## YI3 (R-3, no. 148), two-dimensional crystal, 1 layer
HSE06+D3 results
calculated smallest direct gap: 4.138 eV

## (100)-oriented Ca2HfO4 surface (Pbam, no. 55), 5.7 Å film
HISS results
calculated smallest direct gap: 3.594 eV

## BaAgF5 (P-1, no. 2)
DFT (PBEsol) results
calculated smallest direct gap: 1.554 eV

## RbBS2, (11-20) film, about 8 Å thick, with K for the outermost Rb
HSE06 hybrid DFT results
calculated smallest direct gap: 3.882 eV

## AgGaOS (P2_1/c, no. 14)
DFT (PBEsol) results
calculated smallest direct gap: 0.722 eV

## (100)-oriented BaSnNb2O8 surface (C2/m, no. 12), 9.0 Å film
HISS+SOC results
calculated smallest direct gap: 3.632 eV

## (110)-oriented Tl2Pb2Se3 surface (C2/m, no. 12), 4.1 Å film
HISS results
calculated smallest direct gap: 2.215 eV

## SnHg3Se4 (I-42m, no. 121)
r2SCAN meta-GGA results
calculated smallest direct gap: 1.188 eV